{"compound": "K2SnO3", "space_group": "Pnma", "method": "r²SCAN", "bulk modulus [GPa]": 52}
{"compound": "orthorhombic Sc₆WN₈", "space_group": "Fmm2, no. 42", "system": "He interstitial", "method": "r²SCAN", "change of the cell's net moment with one He atom added [μB]": 0.00}
{"compound": "LiNbO3-type zinc metastannate", "space_group": "R3c, no. 161", "system": "(112̄0) facet", "method": "r²SCAN", "surface energy [J/m2]": 1.57}
{"compound": "cubic copper(II) selenide", "space_group": "F4̄3m, no. 216", "method": "r²SCAN", "density [g/cm³]": 5.89, "energy above competing phases [meV/atom]": 15, "cohesive energy [eV/atom]": 3.40, "states at Fermi level [per eV per atom]": 0.81, "expt.": "CuSe (P63/mmc): cohesive energy = 603 kJ/mol (heats of formation); CuSe (klockmannite, P63/mmc): density = 5.99 g/cm³ (natural mineral)"}
{"compound": "orthorhombic Zr₃MoSi₄O₁₆", "space_group": "Pmm2, no. 25", "method": "HSE06", "theoretical band gap [eV]": 2.05}
{"compound": "cubic BaAl₃O(BO₃)₃", "space_group": "P2₁3, no. 198", "method": "r²SCAN", "volume [Å³/atom]": 14.6}
{"compound": "orthorhombic Mn₂Ta₃S₆", "space_group": "C222₁, no. 20", "method": "r2SCAN+rVV10", "formation energy [eV/atom]": -1.15}
{"compound": "LiYGaPN4", "space_group": "I-4", "method": "r2SCAN+U, at the ground state's structure", "estimated depth of Ce³⁺'s 5d level below the conduction band [eV]": 0.76}
{"compound": "cubic MgTi₆N₈", "space_group": "Fm3̄m, no. 225", "method": "r²SCAN", "magnetic moment [μB/atom]": 0.00}
{"compound": "rhombohedral InMo(PO₄)₃", "space_group": "R3̄, no. 148", "method": "HSE06", "theoretical band gap [eV]": 3.01}
{"compound": "Li2MoO4", "space_group": "Fd-3m", "method": "r2SCAN+U+rVV10", "density [g/cm³]": 3.93, "expt.": "Li2MoO4 (R-3): density = 3.03 g/cm³ (single crystal)"}
{"compound": "Cr2B9P13", "space_group": "Amm2", "method": "r²SCAN", "density [g/cm³]": 3.38, "energy above competing phases [meV/atom]": 77, "cohesive energy [eV/atom]": 4.84}